Calculated properties

Within r2SCAN with semicore states, an O atom (bonded to 1 In and 3 Zn at 1.89 to 2.17 Å) in amorphous In-Zn mixed oxide with a molar In-to-Zn ratio of 1:2 (quenched structure 2, no defects) (remark: such values missed their lab check; a learned potential made the glass) is found to have a quadrupole coupling C_Q of ¹⁷O of -3.63 MHz.
Within HSE06 on r2SCAN geometries, an O atom (bonded to 3 Ga; 3.17 Å from the defect) at an O vacancy holding one H (charge +1; as H on metal; the missing O was bonded to 3 Ga; nearest metals Ga at 1.7 Å, Ga at 2.0 Å, Ga at 2.0 Å, Ga at 2.9 Å and Ga at 3.1 Å) in Ga2O3 in the amorphous state (remark: such values missed their lab check; a learned potential made the glass) is found to have a quadrupole coupling C_Q of ¹⁷O of 5.36 MHz.
Within HSE06 on r2SCAN geometries, an O atom (bonded to 2 Ga and 2 Zn; 3.18 Å from the defect) at an O vacancy (charge +2; the missing O was bonded to 2 In and 1 Ga; nearest metals Ga at 2.4 Å, In at 2.6 Å, Ga at 3.2 Å, In at 3.3 Å and Zn at 3.4 Å) in amorphous phase of In-Ga-Zn-O with 3:1:2 cation stoichiometry (remark: such values missed their lab check; a learned potential made the glass) is found to have a quadrupole coupling C_Q of ¹⁷O of -2.98 MHz.
An O atom (bonded to 1 In, 1 Ga and 2 Zn at 1.97 to 2.12 Å) in InGaZnO4 in the amorphous state (quenched structure 7, no defects) was studied in LAK on r2SCAN geometries (remark: such values missed their lab check; a learned potential made the glass), where its quadrupole coupling C_Q of ¹⁷O equals 2.95 MHz.